First-principles data

ZnO (R3m), (11-20) surface plane, thickness t = 9.7 Å / r2SCAN+D3(BJ)-ATM / surface energy: 1.29 J m⁻²
WMoS3Se (P-3m1), P substituting for Se, 1 in 6 / r2SCAN+D3(BJ) (remark: doubtful) / total spin magnetic moment of the cell: 0.336 Bohr magnetons / largest on-site spin moment: 0.061 Bohr magnetons
Au5Ag6Zn (Immm), (001) surface plane, thickness t = 12.0 Å / HSE06 hybrid DFT / DOS within ~0.2 eV of EF: 0.210 states/eV per atom
Zr7TaC4N4 (Pm), neutral N vacancy (site 3 of 4), 32-atom cell, μi = μi(pure element) / TM (remark: doubtful: it includes the strain energy of another functional's geometry) / energy of formation: 2.47 eV
In4Bi (C2/m) / HSE06 hybrid DFT / calculated energy gap: 0.00 eV
Ba4PdAg3 (Pmm2), substitutional Pt on the Pd site, 1 in every 4 substituted / DFT (PBEsol) / substitution energy: -0.42 eV
Ta3NbV2C6 (P4mm), neutral C vacancy (next to 1 Nb and 5 Ta), cell size N_atoms = 48 / HSE06 hybrid DFT / DOS within ~0.4 eV of EF: 0.339 states/eV per atom
Pb2CdSeTe2 (P3m1), neutral Cd-on-Te antisite (next to 6 Pb), 24-atom cell, from the pure elements / DFT-LDA (remark: doubtful: it includes the strain energy of another functional's geometry) / energy of formation: 2.11 eV
Fe2CuAl3 (P4/mmm) / DFT-LDA / DOS within ~0.2 eV of EF: 0.814 states/eV per atom / spin polarization ratio near the Fermi energy: -24.88 % / largest on-site spin moment: 0.204 Bohr magnetons
CoTe (P4/nmm), substitutional Ga on the Co site, 1 in every 16 substituted / r2SCAN meta-GGA (remark: doubtful: it includes the strain energy of another functional's geometry) / substitution energy: 0.06 eV
Sn3S2Se4 (C2/m), free-standing 2D crystal, 1L nanosheet / DFT-LDA / formation enthalpy: -0.32 eV per atom
CaMgAuAl (C2/m), (001) surface plane, thickness t = 22.7 Å / DFT (PBEsol) / surface energy: 1.03 J m⁻²
Cu3Au-type PtCu3, substitutional Er on the Pt site, 1 in every 8 substituted / HSE06 hybrid DFT / DOS within ~0.4 eV of EF: 0.247 states/eV per atom / spin polarization ratio near the Fermi energy: -0.18 % / total spin magnetic moment of the cell: 3.288 Bohr magnetons / largest on-site spin moment: 3.022 Bohr magnetons
CrMnAl2 (P4mm) / PET-OMat-S (machine-learned potential) / bulk modulus B0: 169 GPa
Ni2Cu (C2/c), (001) surface plane, thickness t = 10.1 Å / r2SCAN meta-GGA / DOS within ~0.2 eV of EF: 1.128 states/eV per atom / spin polarization ratio near the Fermi energy: -74.90 % / largest on-site spin moment: 0.820 Bohr magnetons
Nb5Cu (P4/mmm), (101) surface plane, thickness t = 12.4 Å / HSE06 hybrid DFT / calculated energy gap: 0.00 eV
Y5Zr3N8 (R-3m) / r2SCAN meta-GGA / DOS within ~0.4 eV of EF: 0.207 states/eV per atom
ScTaO4 (P2/m), neutral Ta vacancy, 24-atom cell, μi = μi(pure element) / r2SCAN+D3(BJ) (remark: doubtful: the cell, or its vacuum, may be too small for this result) / energy of formation: 14.17 eV
Ga2PSb (P3m1), (11-20) surface plane, thickness t = 10.2 Å / HSE06 hybrid DFT / calculated energy gap: 1.44 eV
Pd7ZnSb2As2 (I4/mmm), (100) surface, 8.0 Å film / DFT (PBEsol) / WF: 4.60 eV
Sr3In2As4 (C2/m) / HSE12s (remark: doubtful) / mh* (harmonic average over directions): 0.261 m₀
Ti2Rh4Ni2B (I4/mmm) / PET-OMat-S (machine-learned potential) (remark: without LO-TO splitting) / highest Γ-point phonon frequency: 659 cm^-1
SrZn2F6 (P-31m) / BEEF-vdW (remark: doubtful: it includes the strain energy of another functional's geometry) / formation enthalpy: -2.98 eV per atom
TeI4 (P-1), neutral I vacancy (site 3 of 4), 30-atom host supercell, I-rich regime / optB88-vdW (remark: doubtful: it includes the strain energy of another functional's geometry) / energy of formation: 1.76 eV
AgSbSe (Pnma), (010) surface plane, thickness t = 6.4 Å / HSE06 hybrid DFT / electron affinity: 3.98 eV
MoNi2Si3 (R3m), (11-20) surface plane, thickness t = 7.5 Å / HSE06 hybrid DFT / DOS within ~0.2 eV of EF: 0.434 states/eV per atom
VIr6Rh (P4/mmm), W substituting for V, 1 in 4 / r2SCAN meta-GGA / substitution energy: 0.71 eV
rock-salt GaN, substitutional Al on the Ga site, 1 in every 27 substituted / HSE06 hybrid DFT / calculated widest band gap in the vicinity of the Fermi level: 1.984 eV / calculated gap between the highest occupied and lowest unoccupied levels: 1.984 eV [experimental value: undoped GaN (wurtzite, P63mc): band gap = 3.39 eV (298 K)]
CuIn2Se3Cl (P1), neutral In vacancy (site 2 of 2), 35-atom cell, μi = μi(pure element) / r2SCAN+rVV10 (remark: doubtful: it includes the strain energy of another functional's geometry) / energy of formation: 2.81 eV
BaBi4O6Cl2 (I4/mmm), neutral O vacancy (next to 2 Bi), 26-atom cell, from the pure elements / r2SCAN+D3(BJ) / energy of formation: 2.38 eV
Nb4N5 (I4/m), (100) surface plane, thickness t = 6.8 Å / DFT (PBEsol) / surface energy: 2.03 J m⁻²
MgCd2Hg2Se5 (I-4m2) / mTASK / mh* (harmonic average over directions): 0.357 m₀